Computed values

diamond (carbon), complex formed by a substitutional Ge atom and a C interstitial (Ge$_{C}$–C$_{i}$), minimum-energy configuration at every charge state by HSE06 (remark: the spin is unsure) → transition level above the valence band top at a hydrostatic volume change of -1.5% (0/-1) 3.042 eV, transition level above the valence band top at a hydrostatic volume change of +1.5% (0/-1) 3.043 eV, transition level above the valence band top at -2% biaxial strain in the (001) plane in the most favourable orientation (0/-1) 2.799 eV, transition level above the valence band top at +2% biaxial strain in the (001) plane in the most favourable orientation (0/-1) 2.784 eV, transition level above the valence band top at -1% strain under uniaxial stress along [110] in the most favourable orientation (0/-1) 2.936 eV, transition level above the valence band top at +1% strain under uniaxial stress along [110] in the most favourable orientation (0/-1) 2.955 eV
Ge(111), with one H on each top Ge atom, etch step (*Ge)SiH2Cl + H2O(g) → *GeH + SiH2Cl(OH)(g) (H2O breaking the last Si-Ge back bond), 1.25 nm² cell by RPBE//r2SCAN+rVV10 (remark: not checked against measurements) → adsorption energy before reaction (negative if bound) 0.03 eV, reaction energy (from the separated reactants to the separated products) -0.71 eV, reaction energy (from the separated reactants to the adsorbed products, before desorption) -0.48 eV, desorption energy of the gaseous product -0.23 eV
rutile germanium(IV) oxide (space group P4$_2$/mnm), B interstitial defect (B$_{i}$), q = +3, defect density 1×10²⁰ cm⁻³, without phonon-carrier scattering by r2SCAN + T-matrix and Boltzmann transport (remark: this method missed its lab check on dopants that give free carriers; the defect's scattering is probably a little low) → mean phonon-defect scattering rate from the force-constant change alone (1.5 THz) 0.95 ns⁻¹, mean phonon-defect scattering rate from the force-constant change alone (2 THz) 3.1 ns⁻¹, mean phonon-defect scattering rate from the force-constant change alone (3 THz) 19 ns⁻¹, mean phonon-defect scattering rate from the force-constant change alone (4 THz) 93 ns⁻¹, mean phonon-defect scattering rate from the force-constant change alone (6 THz) 110 ns⁻¹, mean phonon-defect scattering rate from the force-constant change alone (8 THz) 130 ns⁻¹
dangling bond on a silicon atom with two Si and one O nearest neighbors, in the vicinity of the Al$_2$O$_3$/Si(001) interface, 0.6 Å into the Si from interface 1, the upper (001) face of Si against Al2O3, total charge 0, reaction: Si• + H2S → Si-SH + H by RPBE (remark: one path at one site in one model; the bonds that change differ from those named; the released atom ends up bonded, not free; only one step of a longer route, starting from an intermediate; not checked against measurements) → energy of the transition state relative to the neutral dangling bond alone and H2S in the gas 1.78 eV, energy of the final state relative to the neutral dangling bond alone and H2S in the gas 1.69 eV
hydroxylated α-cristobalite SiO$_2$(101) (single silanols, 4.9 OH/nm²), band of the bend of OH bonded to Si (2 modes per cell) at the reacting site after the step Hf-O-H* + GaMe3 → Hf-O-GaMe2* + CH4 (earlier: HfCl4 binds at O-H and loses Cl as HCl, then H2O replaces the grafted group's Cl with OH, releasing HCl (three times)), simulation cell of 1.6 nm² by r2SCAN+rVV10 (remark: such values missed their lab check in r2SCAN+rVV10; the product may have lower forms) → harmonic wavenumber (intensity-weighted mean) 1048 cm-1
bare Pd(111) slab, surface Pd atom (bonded to 9 Pd, and to O of the adsorbate; 0.1 Å above the adsorbate-free surface's top heavy atom; one of 3 alike) beside adsorbed atomic O, θ = 0.95 nm⁻² by r2SCAN ΔSCF on r2SCAN+rVV10 geometries → core-level Pd 3d5/2 binding energy (from the Fermi level, calibrated to one measured line) 335.54 eV, core-level Pd 3d5/2 binding-energy shift (relative to the substrate's own line) 0.46 eV, initial-state part of the Pd 3d5/2 shift (relative to the substrate's own line) 0.37 eV, final-state (screening) part of the Pd 3d5/2 shift (relative to the substrate's own line) 0.09 eV
hydroxylated rutile SnO2(110), with 4.7 terminal OH and 4.7 bridging OH per nm², surface O atom (bonded to H and Sn, and to In of the adsorbate; 0.1 Å above the adsorbate-free surface's top heavy atom; one of 2 alike) beside the adsorbed product of the step O-H* + O-InMe2* → (O)2InMe* + CH4 (earlier: InMe3 binds at O-H and loses Me as CH4), coverage 0.78 per nm² by HSE06 ΔSCF on r2SCAN+rVV10 geometries (remark: its lab check passed, but had no case like this; the product may have lower forms) → core-level O 1s binding energy (from the vacuum level of the adsorbate-free surface, calibrated to one measured line) 537.20 eV, core-level O 1s binding-energy shift (relative to the substrate's own line) 1.16 eV
4H-carborundum, complex formed by a Mg-on-Si substitution and a Si-on-C antisite defect (Mg$_{Si}$–Si$_{C}$), on the quasi-cubic site of C and the quasi-cubic site of Si, net spin 1 μB at charge -1 and 0 μB at charge -2 by HISS (remark: the pair isn't bound at some charges; such values missed their lab check) → relaxation energy (charge -1, from the geometry of charge -2) 0.37 eV, Huang Rhys factor (charge -1, from the geometry of charge -2) 5.5, effective phonon energy (charge -1, along the -1/-2 configuration coordinate) 58 meV, relaxation energy (charge -2, from the geometry of charge -1) 0.37 eV, Huang Rhys factor (charge -2, from the geometry of charge -1) 5.4, effective phonon energy (charge -2, along the -1/-2 configuration coordinate) 60 meV
hydroxylated monoclinic HfO$_2$($\bar{1}$11) slab carrying 2.3 bridging and 2.3 terminal OH groups per square nanometer, band of the O-H stretch of hydrogen-bonded OH bonded to three Hf (one mode per cell) at the reacting site after the step O-H* + O-MoO2Cl* → (O)2MoO2* + HCl (earlier: MoO2Cl2 binds at O-H and loses Cl as HCl), simulation cell of 1.3 nm² by PBEsol (remark: such values missed their lab check in r2SCAN+rVV10; other bonds also changed, which the equation doesn't show; the product may have lower forms) → harmonic wavenumber 3380 cm-1
Ta-terminated (0001) face of θ-TaN, ordered monolayer of the amine C10H6F17N (R-NH2 → RNH2*, R = 1H,1H,2H,2H-perfluorodecyl) by rev-vdW-DF2 (remark: this kind of calculation missed its lab check) → packing density with the lowest energy per molecule (out of 2.69, 3.36 and 3.84) 3.36 molecules/nm²
polar Pca2₁ ZrO$_2$ with cation-site fractions of 3.12% Zn and 3.12% W, no applied stress, Zr$_{30}$ZnWO$_{64}$ quasirandom supercell (one configuration), homogeneous reversal via polar-spacer layer interchange by PBEsol (remark: not checked against measurements) → energy of the reversed state relative to the start, with the dopants left in place -1.0 meV per formula unit, spontaneous polarization (half the charge switched along c) 53.1 μC/cm²
HCOO on the Ru(10$\bar{1}$5) surface at a 2,3-dimethyl-1,3-butadiene precoverage of 1.2 molecules nm⁻², 1.69 nm² cell, dmbd: 2,3-dimethylbutadiene by RPBE//rev-vdW-DF2 (remark: the same calculation in rev-vdW-DF2 missed its lab check on clean surfaces; the clean surface's cell may differ in width) → change in adsorption energy from the clean surface (positive if weaker) 0.04 eV
a-Ga-Zn-O (cation ratio Ga:Zn = 1:5), O atom (bonded to 4 Zn; 2.89 Å from the defect) at an O vacancy holding two H (charge 0; as two H on metals; the missing O was bonded to 2 Ga and 1 Zn; nearest metals Ga at 1.8 Å, Zn at 2.0 Å, Ga at 2.8 Å, Zn at 3.2 Å and Zn at 3.3 Å) by r2SCAN (remark: not checked against measurements; a learned potential made the glass; includes a lasting rearrangement of the glass; with the core hole its sign may differ) → initial-state O 1s binding-energy shift (relative to its element's mean in the defect-free film) -0.46 eV, initial-state O 1s binding-energy shift (relative to the same atom without the defect) -0.22 eV
CH$_3$CHO adsorbate on the Al/Ru-terminated RuAl(110) facet by detailed balance with unit sticking on RPBE//rev-vdW-DF2 (remark: the same calculation in rev-vdW-DF2 missed its lab check on binding energies) → log10 of the desorption rate constant in s⁻¹ (200 °C) 12.2, log10 of the desorption rate constant in s⁻¹ (300 °C) 13.1, log10 of the desorption rate constant in s⁻¹ (400 °C) 13.8
corundum (aluminum(III) oxide), complex formed by a C-on-Al substitution and a Ca-on-Al substitution (C$_{Al}$–Ca$_{Al}$), defect charge of -2 by r2SCAN (remark: such values missed their lab check) → initial-state O 1s binding-energy shift from the perfect crystal (one atom 2.9 Å from the defect's centre, the lower in value of 2 sorts there) -1.89 eV, initial-state O 1s binding-energy shift from the perfect crystal (one atom 2.9 Å from the defect's centre, the higher in value of 2 sorts there) -0.36 eV, initial-state O 1s binding-energy shift from the perfect crystal (one atom 3.2 Å from the defect's centre) -1.06 eV, initial-state O 1s binding-energy shift from the perfect crystal (one atom 3.3 Å from the defect's centre) -1.75 eV, initial-state O 1s binding-energy shift from the perfect crystal (one atom 3.7 Å from the defect's centre) -1.36 eV, initial-state O 1s binding-energy shift from the perfect crystal (one atom 4.0 Å from the defect's centre) -1.27 eV
cyclo[CH2CH2CH2CH2CH2CH2CH2CH2] adsorbed on Al/Cu-terminated η2-CuAl(001) (axes b < c < a) by r2SCAN+rVV10//rev-vdW-DF2 (remark: the same calculation in rev-vdW-DF2 missed its lab check on binding energies) → harmonic free energy of adsorption at 10 Pa (200 °C) 0.60 eV, harmonic free energy of adsorption at 10 Pa (300 °C) 0.84 eV, harmonic free energy of adsorption at 10 Pa (400 °C) 1.08 eV